## HgTe [I-4m2], (1 0 0) surface, 11.8 Å thick layer
DFT (LDA) results
density of electronic states g(E) within roughly 0.2 eV on either side of the Fermi level: 0.322 states/eV per atom

## Mo2CSi [Pmn21], (100) surface, 8.9 Å film
DFT (LDA) results
density of electronic states g(E) within roughly 0.2 eV on either side of the Fermi level: 0.762 states/eV per atom

## face-centered cubic Pd, (1 1 1) surface, 4.6 Å thick layer
DFT-r2SCAN results
density of electronic states g(E) within roughly 0.2 eV on either side of the Fermi level: 2.195 states/eV per atom

## InGaSb2 [Cm], (010) surface, 8.6 Å film
DFT (LDA) results
remark: doubtful
density of electronic states g(E) within roughly 0.2 eV on either side of the Fermi level: 0.338 states/eV per atom

## B2 AlNi [Pm-3m]
DFT-r2SCAN results
density of electronic states g(E) within roughly 0.2 eV on either side of the Fermi level: 0.414 states/eV per atom

## Pd₃Gd [Pm-3m], (1 1 1) surface, 4.7 Å thick layer
DFT-PBEsol results
density of electronic states g(E) within roughly 0.2 eV on either side of the Fermi level: 0.489 states/eV per atom
max. atomic spin moment ms: 6.799 μB

## Li₂Ca [I4/mmm], (1 0 0) surface, 9.5 Å thick layer
PW91 results
density of electronic states g(E) within roughly 0.2 eV on either side of the Fermi level: 0.790 states/eV per atom

## Ru₃Mo [P6₃/mmc], (0001) surface, 6.4 Å thick layer
DFT-PBE results
density of electronic states g(E) within roughly 0.2 eV on either side of the Fermi level: 1.216 states/eV per atom

## rock-salt HfN, (1 1 0) surface, 12.7 Å thick layer
DFT-PBEsol results
density of electronic states g(E) within roughly 0.2 eV on either side of the Fermi level: 0.427 states/eV per atom

## LaFe2Ge2 [I4/mmm]
DFT-PBEsol results
density of electronic states g(E) within roughly 0.2 eV on either side of the Fermi level: 0.816 states/eV per atom

## Al₃CuNiCo [Amm2], (0 1 0) surface, 8.2 Å thick layer
DFT-r2SCAN results
density of electronic states g(E) within roughly 0.2 eV on either side of the Fermi level: 0.450 states/eV per atom

## Heusler Co₂VSi
RPBE results
density of electronic states g(E) within roughly 0.2 eV on either side of the Fermi level: 0.802 states/eV per atom
average Fermi velocity: 2.038 10⁵ m/s
spin polarisation of the electronic states near the Fermi level: 72.77 %
max. atomic spin moment ms: 1.075 μB

## HfTiN2 [P-6m2], (11-20) surface, 6.1 Å film
DFT-PBE results
density of electronic states g(E) within roughly 0.2 eV on either side of the Fermi level: 0.647 states/eV per atom

## Au₃Pt [C2/m], (0 1 0) surface, 8.5 Å thick layer
RPBE results
density of electronic states g(E) within roughly 0.2 eV on either side of the Fermi level: 0.467 states/eV per atom

## Ag₄SrSb₂ [R-3m]
DFT-r2SCAN results
density of electronic states g(E) within roughly 0.2 eV on either side of the Fermi level: 0.131 states/eV per atom

## NbSe₂ [P6₃/mmc], 2D sheet, 1L
LDA (VWN) results
density of electronic states g(E) within roughly 0.2 eV on either side of the Fermi level: 0.891 states/eV per atom

## FeSi-type CrSi, (0 0 1) surface, 9.1 Å thick layer
DFT-r2SCAN results
remark: doubtful
density of electronic states g(E) within roughly 0.2 eV on either side of the Fermi level: 0.930 states/eV per atom

## SnZr₃S₈ [P-3m1], 2D sheet, N = 3 layers
PBE+D3(BJ) results
remark: doubtful
density of electronic states g(E) within roughly 0.2 eV on either side of the Fermi level: 0.078 states/eV per atom

## GaCu₂Sr [R-3m]
DFT-r2SCAN results
density of electronic states g(E) within roughly 0.2 eV on either side of the Fermi level: 0.439 states/eV per atom
average Fermi velocity: 6.649 10⁵ m/s

## Rh [Fm-3m]
DFT (LDA) results
density of electronic states g(E) within roughly 0.2 eV on either side of the Fermi level: 1.262 states/eV per atom
average Fermi velocity: 6.256 10⁵ m/s

## Nb₄CN₂ [I-4m2], (1 0 0) surface, 8.8 Å thick layer
DFT-PBE results
density of electronic states g(E) within roughly 0.2 eV on either side of the Fermi level: 0.529 states/eV per atom

## PtGe₂ [Pnnm], (0 1 0) surface, 12.4 Å thick layer
DFT-PBEsol results
density of electronic states g(E) within roughly 0.2 eV on either side of the Fermi level: 0.429 states/eV per atom

## HfP [Fm-3m], (0 0 1) surface, 13.1 Å thick layer
DFT (LDA) results
density of electronic states g(E) within roughly 0.2 eV on either side of the Fermi level: 0.483 states/eV per atom

## 2H-TaS₂
DFT-r2SCAN results
density of electronic states g(E) within roughly 0.2 eV on either side of the Fermi level: 0.723 states/eV per atom

## Ta2VC3 [Immm]
DFT-PBEsol results
density of electronic states g(E) within roughly 0.2 eV on either side of the Fermi level: 0.426 states/eV per atom
G_Hill: 215.7 GPa
Young's modulus E in the Hill approximation: 531.4 GPa

## Mo₂Nb [Fmmm]
DFT-r2SCAN results
density of electronic states g(E) within roughly 0.2 eV on either side of the Fermi level: 0.485 states/eV per atom
average Fermi velocity: 8.444 10⁵ m/s

## WMo [P21/m]
DFT (LDA) results
density of electronic states g(E) within roughly 0.2 eV on either side of the Fermi level: 0.550 states/eV per atom
average Fermi velocity: 7.204 10⁵ m/s

## IrRuGe₂ [Pmn2₁], (0 1 0) surface, 11.8 Å thick layer
DFT-PBE results
density of electronic states g(E) within roughly 0.2 eV on either side of the Fermi level: 0.558 states/eV per atom

## HgSbTe2 [P-6m2], (11-20) surface, 7.7 Å film
DFT (LDA) results
remark: doubtful
density of electronic states g(E) within roughly 0.2 eV on either side of the Fermi level: 0.459 states/eV per atom

## CsCl-type RuTi
DFT-PBE results
density of electronic states g(E) within roughly 0.2 eV on either side of the Fermi level: 0.268 states/eV per atom
average Fermi velocity: 6.561 10⁵ m/s

## Cu3Al [Pmmn], (100) surface, 8.5 Å film
DFT-PBE results
density of electronic states g(E) within roughly 0.2 eV on either side of the Fermi level: 0.401 states/eV per atom

## TiOBr [Pmmn], 2D sheet, N = 2 layers
rev-vdW-DF2 results
density of electronic states g(E) within roughly 0.2 eV on either side of the Fermi level: 0.561 states/eV per atom